When wurtzite GaN is calculated with HSE06, the d(Ga–N) for the 3 closest N atoms is 1.94 Å, the force constant k of the Ga–N stretch (3 nearest N atoms) is 8.1 eV/Å², the separation between gallium and its 4th closest neighboring nitrogen atom is 1.95 Å and the spring constant along the line from gallium to the 4th closest nitrogen atom is 7.6 eV/Å².
When CH2C(O)N* → CH2CN* + O* on Cu(111) is calculated with harmonic transition-state theory on RPBE//rev-vdW-DF2, the log10(kf/s⁻¹) at 200 °C is 3.8, the log10(kf/s⁻¹) at 300 °C is 5.5, the log10(kf/s⁻¹) at 400 °C is 6.7 and the log10(k_rev/s⁻¹) at 300 °C, per site at unit coverages is 3.9.
When O at the Σ3 (112)[1-10] symmetric tilt grain boundary (coherent twin) in bcc Mo (1.37 solute atoms per nm²) is calculated with PBEsol (remark: the same calculation in r2SCAN missed its lab check), the impurity segregation energy at its preferred segregation site, relative to its preferred site in bulk molybdenum (negative if bound) is -1.52 eV.
When polar Pca2₁ Hf0.5Zr0.5O2 containing Fe on 18.8% of cation sites together with compensating O-site vacancies on 4.69% of O sites (zero external stress, single Hf13Zr13Fe6O61 SQS cell, concerted ferroelectric switching via tetragonal geometry) is calculated with LDA (remark: not checked against measurements; an electronic state is unsure; the tetragonal structure is no minimum here, so the path may pass by others), the ferroelectric switching barrier is 31.9 meV per formula unit and the energy of the switched state relative to the initial state, with the dopant sites unchanged is 16.4 meV per formula unit.
When interstitial hydrogen in amorphous InGaZnO4 (168-atom supercell, sample 2) is calculated with r2SCAN (remark: a learned potential made the glass; not checked against measurements; the RPA puts such levels lower in energy), the level depth EC − ε(+1/-1) with each charge at its own most stable site (charge -1 limited to the hydride form) is -0.96 eV.
When the gas-phase ion-pair formation e⁻ + TiCl4(SMe2) → TiCl3(SMe2)⁺ + Cl⁻ + e⁻ is calculated with r2SCAN-D4//ωB97X-D3(BJ) (remark: not checked against measurements), the 0 K thermochemical threshold energy is 6.88 eV.
We ran LAK ΔSCF on r2SCAN geometries on a Ga atom (neighbours O at 1.84, 1.86 and 1.88 Å; H at 1.72 and 1.91 Å; nearest metal In at 3.02 Å; 1.72 Å from the defect) at an O vacancy holding two H (charge 0; as two H on metals; the missing O was bonded to 2 In and 2 Ga; nearest metals Ga at 1.7 Å, Ga at 2.2 Å, In at 2.4 Å, In at 2.4 Å and Zn at 3.6 Å) in amorphous In-Ga-Zn oxide (In:Ga:Zn = 4:2:3) (remark: not checked against measurements; a learned potential made the glass) and found that its core-electron binding energy shift ΔCEBE of Ga 2p from the Ga mean in the defect-free film is 0.18 eV.
We ran scalar-relativistic MP2 on the isolated neutral N–Ca diatomic system (zero of energy at infinitely separated atoms, lowest electronic state obtained) (remark: not checked against measurements; less sure, as one determinant describes the pair poorly) and found that its interaction potential at an internuclear distance of 0.9 Å is 40.69 eV.
When the gas-phase ion-pair formation e⁻ + Sn(NHMe)4 → Sn(NHMe)3⁻ + NHMe⁺ (rearranged) + e⁻ is calculated with B2GP-PLYP-D3(BJ)//ωB97X-D3(BJ) (remark: not checked against measurements), the 0 K thermochemical threshold energy is 6.67 eV.
When an Al atom (bonded to 3 C, and to 2 Ni of the surface) of intact adsorbed AlEt3 on pristine NiSi(010) in the Pnma setting with b as the smallest lattice parameter (0.89 nm⁻² coverage) is calculated with PBEsol ΔSCF on r2SCAN+rVV10 geometries (remark: not checked against measurements; the thin slab distorts; the surface is metastable, as it has a lower form; at best metastable, as a reacted form is lower), the core-level Al 2p3/2 binding-energy shift (relative to Al bonded to 3 C in gaseous AlEt3, after adding the adsorbate-free surface's work function) is -1.87 eV.
We ran r2SCAN on HSE06 geometries on F incorporated on the O sublattice neighboring N incorporated on the O sublattice in monoclinic HfO2 in P21/c, no. 14 (charge +1, spin 1/2, on the O site with 3 Hf at a mean 2.08 Å and the O site with 3 Hf at a mean 2.08 Å, about C1 symmetry, nucleus: O with 3 Hf at 2.06 to 2.16 Å, 2.75 Å from the atom with the most spin) (remark: this charge is never the stable one) and found that its CQ(¹⁷O) is 0.77 MHz and its net spin within the atom's Voronoi cell is 0.025 electrons.
When a loss peak (mostly the bend of NH bonded to two Si) in the infrared difference spectrum (after less before, reacting groups only, field normal to the surface, 20 cm-1 line width) of the step N-H* + MoF6 → N-MoF5* + HF on β-Si3N4(0001) (NH2: 6.0 nm⁻², NH: 6.0 nm⁻²) (1.5 nm² surface cell) is calculated with r2SCAN+rVV10 (remark: not checked against measurements; the product may have lower forms), the per-cell reduction in infrared intensity IIR, from peak height as a single-line equivalent is 24 km/mol.
When interstitial molecular O2 in amorphous In2O3 (adjacent to a void, where the charge 0 state is a triplet O2 molecule with no metal bound to either O, Fermi energy at the conduction band edge, relative to gaseous O2) is calculated with HISS (remark: a learned potential made the glass; not checked against measurements, and a related check on crystals missed; without dispersion; one site in one model; includes a lasting rearrangement of the glass), the formation energy in charge state -2 is 0.35 eV.
When the gas-phase dissociative ionization e⁻ + RuMe3 → RuMe2⁺ + CH3 + 2 e⁻ is calculated with PBE0-D3(BJ)//ωB97X-D3(BJ) (remark: not checked against measurements), the 0 K thermochemical threshold energy is 9.67 eV.
We ran B2GP-PLYP-D3(BJ)//ωB97X-D3(BJ) on the gas-phase dissociative ionization e⁻ + Co(O2CH) → Co + O2CH⁺ (rearranged) + 2 e⁻ (remark: not checked against measurements; spin-contaminated; an electronic state is unsure) and found that its 0 K thermochemical threshold energy is 10.88 eV.
When the reaction Ru(acac)2(CO)2(g) + 6 Zn(C2H5)2(g) → Ru(s) + 6 Zn(g) + 15 C2H4(g) + 6 CO(g) + 7 H2(g) (acac: acetylacetonate) is calculated with rev-vdW-DF2 (remark: this method missed its lab check, putting depositions too far uphill), the E_elec(products) − E_elec(reactants) is 21.56 eV, the ΔG at 200 °C with each gas at 1 bar is 1.69 eV, the ΔG at 300 °C with each gas at 1 bar is -1.92 eV and the ΔG at 400 °C with each gas at 1 bar is -5.50 eV.
We ran PBE0-D3(BJ)//ωB97X-D3(BJ) on the gas-phase dissociation TiEtCl2 → TiEtCl + Cl (remark: not checked against measurements) and found that its BDE at 0 K is 4.80 eV.
We ran LDA on wurtzite-type Al0.67Sc0.33N with zinc substituted on 4.17% and hafnium on 4.17% of the cation sites (stress-free, Al28Sc16Hf2Zn2N48 SQS supercell, one configuration) and found that its clamped static relative permittivity perpendicular to the c axis is 10.12 and its clamped static relative permittivity along the c axis is 15.05.
We ran binary-encounter-Bethe (BEB) theory on Hartree-Fock orbitals with an ωB97M-V threshold on gaseous ZrCl2(NEt2) (name: dichloro(diethylamido)zirconium) (remark: not checked against measurements; Hartree-Fock's electronic state may differ from DFT's) and found that its total ionisation cross section σ_ion for 8 eV electrons is 0.197 Å², its total ionisation cross section σ_ion for 10 eV electrons is 0.531 Å², its total ionisation cross section σ_ion for 12 eV electrons is 1.02 Å², its total ionisation cross section σ_ion for 15 eV electrons is 3.22 Å², its total ionisation cross section σ_ion for 20 eV electrons is 8.37 Å² and its total ionisation cross section σ_ion for 30 eV electrons is 15.6 Å².
When B–O bond cleavage in B(OH)2-OB(OH)2 (a cluster model of B2O3) by HF in aqueous solution (3 additional explicit water molecules, 1 M etchant, associative mechanism) is calculated with LC-ωPBE-D3(BJ)/SMD//B3LYP-D4 (remark: this method missed its lab check; the change with temperature is unreliable), the log10 of the Eyring rate constant per bond (s⁻¹) at 80 °C and 1 M etchant is 3.6.
When the 5-cation-layer free-standing (010) slab of C2/m θ-Al2O3 (indices based on a 11.8 × 2.9 × 5.6 Å unit cell, bare surfaces) is calculated with r2SCAN+rVV10 (remark: not checked against measurements; it may have no barrier to the lower form; only metastable), the surface stress f along the 5.61 Å cell axis (f > 0 for tension) is -1.38 N/m, the surface stress perpendicular to the 5.61 Å cell edge (tensile positive) is 0.82 N/m and the magnitude of the surface shear stress along the 5.61 Å cell edge is 0.12 N/m.
When interstitial O (O_i) diffusion in AlTi in P4/mmm, no. 123 is calculated with r2SCAN (remark: not checked against measurements; run without spin, though r2SCAN would give the crystal moments; a lower path may have been missed; reaching this path from the most stable site may cost more), the classical (001) in-plane migration barrier (no ZPE) is 1.33 eV and the zero-point-corrected activation energy for migration in the (001) plane is 1.29 eV.
We ran PBEsol ΔSCF on r2SCAN+rVV10 geometries on an O atom (bonded to C and Si of the surface) of adsorbed atomic O on 4H-SiC(0001) surface with each topmost Si atom capped by one H atom (1.02 nm⁻² coverage) (remark: not checked against measurements; at best metastable, as a reacted form is lower; a bond of the surface opens) and found that its O 1s core-level shift with respect to O bound to 2 H atoms in gaseous H2O is -3.03 eV.
We ran r2SCAN on an O atom (bonded to 4 In; 3.81 Å from the defect) at interstitial H (charge -1; as a hydroxyl; nearest metals In at 2.7 Å, In at 2.8 Å, In at 2.8 Å, In at 2.8 Å and In at 2.9 Å) in amorphous indium zinc oxide with an atomic In:Zn ratio of 5:1 (remark: such values missed their lab check; a learned potential made the glass; metals trap two of the electrons, and in HSE06 such forms are almost never as stable as charge +1; includes a lasting rearrangement of the glass) and found that its ¹⁷O quadrupolar coupling constant C_Q is -1.98 MHz and its quadrupolar asymmetry is 0.78.